DFT results

Ga4Ir5MgPtZn (Imm2), (010) face by r2SCAN meta-GGA (remark: on the MgIrPtZn side of (010), nearest to Ir and Mg) => Ea(H2O* dissociation, r2SCAN) 0.72 eV, r2SCAN transition-state energy for H2O dissociation -0.02 eV, r2SCAN dissociative adsorption energy of H2O (adjacent fragments) -1.42 eV
GeMg38O40 (I4/m), elements: metals by HSE06 hybrid DFT => energy cost of the most favourable interchange of two atoms of different species 0.74 eV
full-Heusler Co2GaV by r2SCAN meta-GGA => rigidity modulus 108 GPa, elastic modulus (E) 276 GPa
Ge2Ir2RuTi2 (R3m), (0001) face by r2SCAN meta-GGA => E_surf 1.6 J/m²
MgNdSi2 (I4_1/amd), (116) face by r2SCAN meta-GGA => E_vac − EF 3.9 eV
In7Ga16SbN24 (Pm) by an optimally tuned hybrid (PBE-based) => tuned short-range Fock exchange fraction α 6.1 %, spread of the WF selected for tuning 4.66 Å²
Re4OsB2C2 (P63/mmc) by a learned potential, on a structure that the potential relaxed and DFT didn't => equilibrium volume V0 from ML force field relaxation only (no DFT relaxation) 10.61 Å3/atom, energy of formation ΔEf from a machine-learned interatomic potential at the geometry optimized with that potential rather than DFT -0.091 eV atom⁻¹, ML-potential decomposition energy (negative if stable, structure relaxed by the potential and not by DFT) 80 meV/atom
CuLiO2 (P-4m2) by r2SCAN+U+rVV10 => calculated Eg 0.9 eV
Cl2Lu (P6_3/mmc) by r2SCAN+D4 => interlayer sliding barrier 0.73 meV/Å², energy barrier for interlayer sliding at the more resistant gap if two exist 0.73 meV/Å²
cubic boron phosphide by HSE06 hybrid DFT => calculated Eg 1.9 eV; vs observed: band gap = 2.02 eV (zinc blende, single crystal, 298 K, indirect, photo-emf at Au contact)
HfN11O7ScTi4Zn12 (Pc) by r2SCAN meta-GGA => rigidity modulus 50 GPa, elastic modulus (E) 134 GPa
Cu3KS4W (P2), V_Cu⁰, Cu-rich by r2SCAN meta-GGA => formation energy -1.0 eV
rhombohedral germanium telluride by r2SCAN+rVV10 => density ρ 6.12 g/cc, atomization energy per atom 3.33 eV atom⁻¹; vs observed: density = 6.2 g/cm³ (rhombohedral, low-temperature, experimental density), cohesive energy = 589 kJ/mol, or 3.05 eV per atom (heats of formation)
BaLi2S4Sn (I-42m) by r2SCAN+rVV10 => bulk modulus B 42 GPa
Ta2Te (P4/nmm) by r2SCAN meta-GGA => rigidity modulus 21.5 GPa, elastic modulus (E) 56.9 GPa
Ge30Sb7 (P2/m) by r2SCAN+rVV10 => bulk modulus B 54 GPa
Al35EuN35O (P3m1) by r2SCAN meta-GGA => density ρ 3.48 g/cc, energy above the convex hull of competing phases 54 meV/atom, atomization energy per atom 5.76 eV atom⁻¹
aluminum antimonate (P-42_1m) by G0W0 from r2SCAN, before the exciton => calculated G₀W₀ quasiparticle gap (excitonic effects neglected) 4.60 eV
MgO4Sb2 (P4_2/mbc) by r2SCAN meta-GGA => density ρ 5.11 g/cc, energy above the convex hull of competing phases -53 meV/atom, atomization energy per atom 4.51 eV atom⁻¹; vs observed: density = 5.09 g/cm³
GeO4Si (P3_121) by HSE06 hybrid DFT => calculated Eg 6.5 eV
kesterite copper zinc silicon sulfide by r2SCAN meta-GGA => density ρ 4.04 g/cc, energy above the convex hull of competing phases -18 meV/atom, atomization energy per atom 3.89 eV atom⁻¹; vs observed: Cu2ZnSiS4 (orthorhombic wurtz-stannite, Pmn21): density = 3.97 g/cm³ (calculated from X-ray cell)
beta-tantalum oxynitride by r2SCAN meta-GGA => electronic contribution to the dielectric constant from r2SCAN 7.90
In3Ni2Sr (P6/mmm), (30-31) face by r2SCAN meta-GGA => adsorption energy of intact CO (r²SCAN) -1.98 eV
Bi12O20Ti (I23) by HSE06 hybrid DFT => calculated smallest direct gap 3.94 eV